Within r2SCAN+U, CsAlVF6 (No. 74) is found to have a Curie point of 0.82 K, a mean-field estimate of the ordering temperature of 2.3 K, a Weiss temperature of 2.3 K, a bandwidth of the spin-wave dispersion of 0.81 meV, a magnon stiffness constant D of 0.55 meV Å² and an exchange stiffness parameter of 0.00 pJ/m.
FeInCrF6 (No. 5) was studied in r2SCAN+U, where its Curie point equals 7.3 K, its mean-field estimate of the ordering temperature equals 26 K, its Weiss temperature equals 25 K and its bandwidth of the spin-wave dispersion equals 8.0 meV.
Within DFT-r2SCAN, CrIr8 (No. 139) is found to have a Curie point of 280 K, a mean-field estimate of the ordering temperature of 336 K, a Weiss temperature of 336 K and a bandwidth of the spin-wave dispersion of 128 meV.
CaVF6 (No. 2) was studied in r2SCAN+U, where its Curie point equals 0.66 K, its mean-field estimate of the ordering temperature equals 0.87 K, its Weiss temperature equals 0.87 K, its bandwidth of the spin-wave dispersion equals 0.72 meV, its magnon stiffness constant D equals 2.1 meV Å² and its exchange stiffness parameter equals 0.01 pJ/m.
Pb2CuCl6 (No. 14) was studied in r2SCAN+U+rVV10, where its Curie point equals 0.84 K, its mean-field estimate of the ordering temperature equals 1.2 K, its Weiss temperature equals 1.2 K, its bandwidth of the spin-wave dispersion equals 1.5 meV, its magnon stiffness constant D equals 3.5 meV Å² and its exchange stiffness parameter equals 0.01 pJ/m.
Within r2SCAN+U+rVV10, K2MgVBr6 (No. 14) is found to have a Curie point of 3.1 K, a mean-field estimate of the ordering temperature of 4.0 K, a Weiss temperature of 4.0 K, a bandwidth of the spin-wave dispersion of 1.0 meV, a magnon stiffness constant D of 6.0 meV Å² and an exchange stiffness parameter of 0.03 pJ/m.
V4Rh4Pd5 (I4/m) was studied in DFT-r2SCAN, where its Curie point equals 82 K, its mean-field estimate of the ordering temperature equals 175 K, its Weiss temperature equals 175 K and its bandwidth of the spin-wave dispersion equals 212 meV.
Within r2SCAN+U, CoPtF6 (No. 148) is found to have a Curie point of 9.2 K, a mean-field estimate of the ordering temperature of 11 K, a Weiss temperature of 11 K, a bandwidth of the spin-wave dispersion of 3.1 meV, a magnon stiffness constant D of 13 meV Å² and an exchange stiffness parameter of 0.16 pJ/m.
Within DFT-r2SCAN, MnAl2AsO8 (No. 65) is found to have a Curie point of 90 K, a mean-field estimate of the ordering temperature of 132 K, a Weiss temperature of 132 K and a bandwidth of the spin-wave dispersion of 43 meV.
Within DFT-r2SCAN, LaBi3Ni4O12 (P1) is found to have a Curie point of 286 K, a mean-field estimate of the ordering temperature of 397 K, a Weiss temperature of -376 K and a bandwidth of the spin-wave dispersion of 123 meV.
K2Co3(SO4)3(OH)2·2H2O (No. 36) was studied in r2SCAN+U, where its Curie point equals 11 K, its mean-field estimate of the ordering temperature equals 41 K, its Weiss temperature equals -35 K and its bandwidth of the spin-wave dispersion equals 8.8 meV.
Within r2SCAN+U, spodiosite-type Ca2CrO4Cl is found to have a Curie point of 2.1 K, a mean-field estimate of the ordering temperature of 2.8 K, a Weiss temperature of 2.8 K, a bandwidth of the spin-wave dispersion of 2.6 meV, a magnon stiffness constant D of 7.1 meV Å² and an exchange stiffness parameter of 0.02 pJ/m.